Simulation summary

With r²SCAN, we obtain for Ni6TiSi (#225) a volume of 10.9 Å³ per atom.
Calculations on Ge2Sb2Te4Se (P3m1) with r²SCAN+D4 yield a volume of 28.9 Å³ per atom.
With r²SCAN, we obtain for Os2EuP2 (#139) a volume of 17.6 Å³ per atom.
With r²SCAN+rVV10, we obtain for Ba(OH)Cl·2H2O (#38) a volume of 13.2 Å³ per atom.
Calculations on SrLi4As2 (#166) with GGA-PBE yield a volume of 19.4 Å³ per atom.
Calculations on HfVO3(AsO4) (R3) with r²SCAN yield a volume of 17.9 Å³ per atom.
With r²SCAN, we obtain for Sr4RbSb2I3 (#166) a volume of 41.9 Å³ per atom.
Calculations on Mg2UNa6P (#59) with r²SCAN yield a volume of 32.9 Å³ per atom.